First-principles data

crystal, symmetry, method, ΔE vs. R3 order [meV atom⁻¹]
gallium aluminum oxide (GaAl₃O₆), "R3̄, #148", GGA-PBE, 3.410